At the r2SCAN+rVV10 level, triclinic NiRuTaTe₂ (P1) shows a net moment of 0.00 μB per atom.
At the r2SCAN+rVV10 level, hexagonal ErHTe (P6̄m2) (remark: 4f moments left out) shows a net moment of 0.00 μB per atom.
According to r2SCAN, hexagonal MnNiGe (P63/mmc) has a net moment of 0.00 μB per atom.
According to r2SCAN+rVV10, inverse Heusler Mn2CoSi (F-43m) has a net moment of 0.75 μB per atom.